Calculated properties

Q: What does PET-OMat-S (machine-learned potential) give for VAl₁₂ (Im-3)?
A: The formation energy is -0.1 eV per atom.

Q: What does GGA-PBEsol give for Sc₄RuCu₂Ga (R-3m)?
A: The bulk modulus is 108 GPa.

Q: What does HSE give for V₅Al₂(001) surface (C2/m) (19.9 Å thick layer)?
A: The calculated band gap is 0.0 eV.

Task: estimate the GGA-PBEsol result for Hf_{Zr} in ZrMnP (Pnma) (with 12.5% hafnium).
Answer: lattice constant a 6.362 Å, lattice constant b 3.596 Å, lattice constant c 7.391 Å, mean distance from the doped site to its 15 nearest neighbours 2.921 Å and change in volume per atom -0.310 %